First-principles data

| Compound | Space group | Functional | Result |
|---|---|---|---|
| Au5IrSc6 | Cmmm, No. 65 | r2SCAN | mean Bader charge (Sc) 1.66 e; mean Bader charge (Ir) -2.03 e; mean Bader charge (Au) -1.58 e |
| Am2AuPd3Si4 | P-4m2, No. 115 | r2SCAN | mean Bader charge (Am) 1.37 e; mean Bader charge (Pd) -0.69 e; mean Bader charge (Au) -0.95 e; mean Bader charge (Si) 0.08 e |